At the PBEsol (partly with r2SCAN force constants) + T-matrix and Boltzmann transport level, C on Ga's site in zinc-blende GaAs (F-43m) (charge -1, no free-carrier scattering, 1e20 defects/cm³) (remark: the same calculation in r2SCAN missed its lab check on dopants that give free carriers; from a small supercell, whose images affect the defect strongly; the force constants are rough) shows a lattice thermal conductivity at 300 K (with only the defect's mass change) of 31.0 W/(m K).
At the PBEsol (partly with r2SCAN force constants) + T-matrix and Boltzmann transport level, a chlorine-for-nitrogen substitution (Cl_N) in c-BN ([defect] = 1×10²⁰ cm⁻³, q = +2, ignoring scattering from mobile carriers) (remark: the same calculation in r2SCAN missed its lab check on dopants that give free carriers; the defect's scattering is probably a little low; from a small supercell, whose images affect the defect strongly) shows a lattice thermal conductivity at 300 K (free paths limited by boundaries to 20 nm) of 56.8 W/(m K), a lattice thermal conductivity at 300 K (free paths limited by boundaries to 100 nm) of 139 W/(m K) and a lattice thermal conductivity at 300 K (free paths limited by boundaries to 1000 nm) of 270 W/(m K).
According to r2SCAN + T-matrix and Boltzmann transport, a beryllium-for-indium substitution (Be_In) in rhombohedral ZnInGaO4 (R3m) (ordered model, q = -1, Be relaxed off-site, without phonon–carrier scattering, n_def = 1×10²⁰ cm⁻³) (remark: this method missed its lab check on dopants that give free carriers; the defect's scattering is probably a little low; the real, disordered material conducts heat much less well) has a lattice thermal conductivity at 300 K (perpendicular to c) of 21.9 W/(m K) and a lattice thermal conductivity at 300 K (along c) of 17.6 W/(m K).
At the r2SCAN + T-matrix and Boltzmann transport level, a ruthenium-for-indium substitution (Ru_In) in zinc-blende InP (F-43m) ([defect] = 1×10²⁰ cm⁻³, q = +1, ignoring scattering from mobile carriers) (remark: this method missed its lab check on dopants that give free carriers; the defect's scattering is probably a little low) shows a lattice thermal conductivity at 300 K (free paths limited by boundaries to 20 nm) of 3.89 W/(m K), a lattice thermal conductivity at 300 K (free paths limited by boundaries to 100 nm) of 8.86 W/(m K) and a lattice thermal conductivity at 300 K (free paths limited by boundaries to 1000 nm) of 19.5 W/(m K).
According to r2SCAN + T-matrix and Boltzmann transport, a substitutional tungsten impurity (W_C) in diamond (C) (neutral charge state, spin magnetic moment 2 μ_B) (remark: this method missed its lab check; leaves out scattering by the defect's spin or reorientation; rough, as it's largely extrapolated to long waves) has a lattice thermal conductivity at 300 K (1e21 defects/cm³) of 77.5 W/(m K).
According to HSE06 (partly with r2SCAN force constants) + T-matrix and Boltzmann transport, B on Al's site in AlSb (F-43m) (neutral, 1e20 defects/cm³) (remark: the same calculation in r2SCAN missed its lab check) has a lattice thermal conductivity at 300 K (free paths limited by boundaries to 20 nm) of 4.89 W/(m K), a lattice thermal conductivity at 300 K (free paths limited by boundaries to 100 nm) of 11.1 W/(m K) and a lattice thermal conductivity at 300 K (free paths limited by boundaries to 1000 nm) of 22.8 W/(m K).
According to HSE06 (partly with r2SCAN force constants) + T-matrix and Boltzmann transport, a substitutional gadolinium impurity (Gd_Si) in diamond cubic Si (q = +1, Gd relaxed off-site, no electron–phonon scattering, defect density 1e20 cm⁻³) (remark: the same calculation in r2SCAN missed its lab check on dopants that give free carriers; from a small supercell, whose images affect the defect strongly) has a lattice thermal conductivity at 300 K (with only the defect's mass change) of 68.4 W/(m K) and a lattice thermal conductivity at 300 K (with only the defect's force-constant change) of 73.1 W/(m K).
According to HSE06 (partly with r2SCAN force constants) + T-matrix and Boltzmann transport, a sodium-for-zinc substitution (Na_Zn) in wurtzite ZnO (P6_3mc) (charge state -1, free-carrier scattering neglected, defect concentration 1 × 10²⁰ cm⁻³, directionally averaged) (remark: the same calculation in r2SCAN missed its lab check on dopants that give free carriers; the defect's scattering is probably a little low) has a lattice thermal conductivity at 300 K (with only the defect's force-constant change) of 43.6 W/(m K).
At the r2SCAN + T-matrix and Boltzmann transport level, an arsenic-for-oxygen substitution (As_O) in rock-salt MgO (charge state +1, 2 unpaired electrons, free-carrier scattering neglected, defect concentration 1 × 10²⁰ cm⁻³) (remark: this method missed its lab check on dopants that give free carriers; the defect's scattering is probably a little low; leaves out scattering by the defect's spin or reorientation) shows a lattice thermal conductivity at 300 K (free paths limited by boundaries to 20 nm) of 14.2 W/(m K), a lattice thermal conductivity at 300 K (free paths limited by boundaries to 100 nm) of 20.5 W/(m K) and a lattice thermal conductivity at 300 K (free paths limited by boundaries to 1000 nm) of 26.7 W/(m K).
At the r2SCAN + T-matrix and Boltzmann transport level, an iridium-for-aluminum substitution (Ir_Al) in alpha-Al2O3 (defect charge q = 0, n_def = 1 × 10^20 cm^-3, orientation-averaged) (remark: this method missed its lab check) shows a lattice thermal conductivity at 300 K (free paths limited by boundaries to 20 nm) of 10.7 W/(m K), a lattice thermal conductivity at 300 K (free paths limited by boundaries to 100 nm) of 15.5 W/(m K) and a lattice thermal conductivity at 300 K (free paths limited by boundaries to 1000 nm) of 21.2 W/(m K).
According to HSE06 (partly with r2SCAN force constants) + T-matrix and Boltzmann transport, Sb on Ga's site in wurtzite GaN (P63mc) (charge +2, no free-carrier scattering, 1e20 defects/cm³, averaged over directions) (remark: the same calculation in r2SCAN missed its lab check on dopants that give free carriers; the defect's scattering is probably a little low) has a lattice thermal conductivity at 300 K (with only the defect's force-constant change) of 183 W/(m K).
At the PBEsol (partly with r2SCAN force constants) + T-matrix and Boltzmann transport level, a germanium-for-aluminum substitution (Ge_Al) in B3 AlAs ([defect] = 1×10²⁰ cm⁻³, q = +1, ignoring scattering from mobile carriers) (remark: the same calculation in r2SCAN missed its lab check on dopants that give free carriers; the defect's scattering is probably a little low) shows a lattice thermal conductivity at 300 K (with only the defect's force-constant change) of 60.4 W/(m K).